We ran HISS on a (100) thin film of Cu₅Zn₂Al (approximately 7 Å in thickness, {110}-oriented in the parent tetragonal frame, gallium in place of the outermost aluminum) and found that its work function is 4.35 eV. We ran PBEsol on the (110) surface of La3ZnIn2 [P4/mmm] (5.3 Å film) and found that its work function is 2.96 eV.